Computed values

Within DD-RSH-CAM, a nickel-on-tantalum substitution (NiTa) in anosovite-type Ta3N5 (8f Wyckoff site, 6 N neighbours, mean distance 2.09 Å) is found to have a distance from the Ni atom to its nearest neighbour, N (charge -1) of 2.03 Å, a displacement of the Ni atom from the lattice site (charge -1) of 0.09 Å, a distance from the Ni atom to its nearest neighbour, N (charge -2) of 2.03 Å, a displacement of the Ni atom from the lattice site (charge -2) of 0.07 Å, a distance from the Ni atom to its nearest neighbour, N (charge -3) of 2.04 Å and a displacement of the Ni atom from the lattice site (charge -3) of 0.01 Å.
An In atom (bonded to 5 O at 2.09 to 2.22 Å) in InGaZnO4 with an amorphous structure (defect-free, melt-quenched sample 5) was studied in r²SCAN with semicore states (remark: such values missed their lab check, which had only other elements; a learned potential made the glass), where its quadrupole coupling C_Q of ¹¹⁵In equals 301 MHz.
Within rev-vdW-DF2, a 5-atom Mo cluster on hydroxylated monoclinic HfO2(-111), with 2.3 terminal OH and 2.3 bridging OH per nm² (unreacted with the surface) (remark: the same calculation in r2SCAN+rVV10 missed its lab check; rests on an intact structure that is metastable against reacting with the surface; the flat form isn't level) is found to have an energy of the heaped or upright form less the flat-lying form of -0.89 eV.
aniline adsorbed on bare Ge(100), with buckled dimers (p(2×2)) (undissociated, 0.78 molecules/nm²) was studied in RPA@PBEsol//r²SCAN+rVV10 (remark: this method missed its lab check), where its adsorption energy (negative if bound) equals -1.20 eV.
An F atom (bonded to Xe, and to Al of the surface) of intact adsorbed XeF2 on non-crystalline Al2O3 carrying 7.2 fluorine atoms per nm² of surface (coverage 0.90 × 10¹⁴ cm⁻²) was studied in HSE06 ΔSCF on r²SCAN+rVV10 geometries (remark: not checked against measurements; one small patch, and a learned potential made the glass; the surface is metastable, as it has a lower form; at best metastable, as a reacted form is lower; less sure, as electrons probably drifted into a level that the hole pulls down), where its core-level F 1s binding-energy shift (relative to F bonded to Xe in gaseous XeF2) equals 1.45 eV.
the gas-phase dissociative electron attachment e⁻ + SiMe3(NH2) → SiMe3 + NH2⁻ was studied in ωB97M-V//ωB97X-D3(BJ) (remark: not checked against measurements), where its thermochemical threshold energy at 0 K equals 4.05 eV.
Within r²SCAN on r²SCAN+rVV10 geometries, a Ga atom (in C2H6Ga; bonded to 2 C, and to Cl of the surface) of reacted GaMe3 (split into C2H6ClGa (with Cl from the slab, with no bond to the surface) and CH3 (on Si)) on silicon (100) surface in the 2×1 reconstruction with one chlorine atom bonded to each dimer atom (coverage 0.85 × 10¹⁴ cm⁻²) (remark: other products may be lower) is found to have a Bader charge of Ga (ground state) of 1.32 e, a Bader charge of Ga (with the core hole, counting its charge) of 1.59 e and an adsorbate's gain of Bader electrons with the core hole (which overstates the charge transfer) of 0.30.
IrCl(CO) adsorbed on Ir(111) precovered with 3.9 CO per nm² (1.03 nm² cell) was studied in RPBE//rev-vdW-DF2 (remark: the same calculation in rev-vdW-DF2 missed its lab check on clean surfaces), where its formation energy (against Ir(s), CH4(g), H2O(g), HCl(g) and H2(g)) equals 1.94 eV and its change in adsorption energy from the clean surface (positive if weaker) equals 0.34 eV.
the HF2⁻-induced splitting of the Si–N bond of the water-solvated silicon nitride cluster Si(NH2)2F-NHSiH3 (2 extra explicit H2O, [etchant] = 1 M, associative pathway) was studied in ωB97M-V/SMD//B3LYP-D4 (remark: this method missed its lab check), where its Gibbs energy of the third intermediate relative to the separated reactants (adduct, 25 °C) equals -18.3 kJ/mol, its Gibbs energy of the fourth intermediate relative to the separated reactants (adduct, 25 °C) equals 10.5 kJ/mol, its Gibbs energy of the fifth transition state relative to the separated reactants (H transfer, 25 °C) equals 18.8 kJ/mol, its Gibbs energy of the fifth intermediate relative to the separated reactants (adduct, 25 °C) equals 15.4 kJ/mol, its Gibbs energy of the sixth transition state relative to the separated reactants (Si-N breaks, 25 °C) equals 15.5 kJ/mol and its Gibbs energy of the product complex relative to the separated reactants (25 °C) equals -48.5 kJ/mol.
Within HSE06 ΔSCF on r²SCAN geometries, an oxygen-on-phosphorus substitution (OP) in zinc-blende GaP (space group F-43m) (charge -1, atom: O with 3 Ga at 1.93 to 2.07 Å, part of the defect) (remark: such values missed their lab check) is found to have a core-level O 1s binding-energy shift (relative to O on P's site at charge +1) of -1.32 eV.
the aqueous cleavage of the In-O bond of In(OH)F(H2O)-OIn(OH)2(H2O) (a cluster model of In2O3) by F⁻ (3 further explicit waters, etchant at 1 mol/L, a path on which the metal first binds the new group) was studied in LC-ωPBE-D3(BJ)/SMD//B3LYP-D4 (remark: this method missed its lab check; includes the metal's uptake of water; the metal may hold too few waters; forms with a further bridge, which can be much lower, were left out), where its Gibbs energy of the reactant complex relative to the separated reactants (25 °C) equals -32.1 kJ/mol, its Gibbs energy of the first transition state relative to the separated reactants (In-F forms, 25 °C) equals -6.7 kJ/mol, its Gibbs energy of the intermediate relative to the separated reactants (with the bond whole and a new group other than water on the metal, 25 °C) equals -41.8 kJ/mol and its Gibbs energy of the product complex relative to the separated reactants (25 °C) equals -9.1 kJ/mol.
The initial uptake of HfI4 after the inhibitor butanal (100 Pa; a full layer wherever it stays) on bare W(110) versus amorphous Si3N4 with 4.3 NH2 and 4.3 NH per nm² (precursor at 10 Pa) was studied in transition-state theory on rev-vdW-DF2//r²SCAN+rVV10 (no better than guessing on published processes) (remark: this method missed its lab check on sticking probabilities; first steps on ideal surfaces, not a film's selectivity; one patch of a glass that a learned potential made; the limits are for a further step that takes 1 s or no time; the slab has a lower form; this approach missed its lab check on selectivity; uptake on Si3N4 may be too high; uptake on W(110) is rough), where its lower limit of log10 of the uptake rate on W(110) over that on Si3N4 (150 °C) equals -26.6, its lower limit of log10 of the uptake rate on W(110) over that on Si3N4 (250 °C) equals -23.8, its lower limit of log10 of the uptake rate on W(110) over that on Si3N4 (350 °C) equals -22.8, its upper limit of log10 of the uptake rate on W(110) over that on Si3N4 (150 °C) equals -8.5, its upper limit of log10 of the uptake rate on W(110) over that on Si3N4 (250 °C) equals -8.0 and its upper limit of log10 of the uptake rate on W(110) over that on Si3N4 (350 °C) equals -7.6.
Within RPBE//r²SCAN+rVV10, the ligand transfer F* + BCl3 → Cl* + BFCl2, which hands Cl to a top Si atom (originally bonded to 3 N and 1 F) on (0001)-oriented β-Si3N4 with a mixed surface termination of F (6.0 per nm²) and NH (6.0 per nm²) (A = 1.50 nm² per surface cell) (remark: r2SCAN+rVV10 missed its lab check on barriers) is found to have an activation barrier (from the adsorbed state) of 2.00 eV, a transition-state energy (relative to the separated reactants) of 2.22 eV, a reverse barrier (from the adsorbed products) of 1.80 eV and an overall barrier (largest rise from any state to a later one, desorption included) of 2.22 eV.
outward diffusion of O at the Ta(110) surface (1.6 O atoms/nm², from its most stable site up to 2.15 Å deep to that on the surface) was studied in BEEF-vdW on rescaled rev-vdW-DF2 geometries, where its overall barrier (without zero-point energy) equals 0.12 eV.
A molybdenum-on-silicon substitution (MoSi) in 4H-SiC (space group P6_3mc) (4H, Si(k) site, q = +2, free-carrier scattering neglected, directionally averaged) was studied in HSE06 (partly with r²SCAN force constants) + T-matrix and Boltzmann transport (remark: the same calculation in r2SCAN missed its lab check on dopants that give free carriers; the defect's scattering is probably a little low; from a small supercell, whose images affect the defect strongly), where its threshold defect concentration (lowering the lattice thermal conductivity at 300 K by 10%) equals 1.8e+18 cm⁻³ and its threshold defect concentration (lowering the lattice thermal conductivity at 300 K by 50%) equals 4.2e+19 cm⁻³.
Within HSE06 ΔSCF on r²SCAN+rVV10 geometries, a C atom (bonded to 3 H and C; one of 3 alike) of intact adsorbed NEt3 on amorphous SiO2 after drying, with 1.4 free OH/nm² and exposed, strained Si centers (coverage 0.69 × 10¹⁴ cm⁻²) (remark: its lab check passed, but had no case like this; one small patch, and a learned potential made the glass; the surface is metastable, as it has a lower form) is found to have a core-level C 1s binding energy (from the vacuum level of the adsorbate-free surface, calibrated to one measured line) of 290.84 eV.